DFT results

r2SCAN predicts that Sc2Ni2In (space group P4/mbm, tetragonal) has a mean Bader effective charge QB of Sc of 1.51 e, a mean Bader effective charge QB of Ni of -1.21 e and a mean Bader effective charge QB of In of -0.61 e.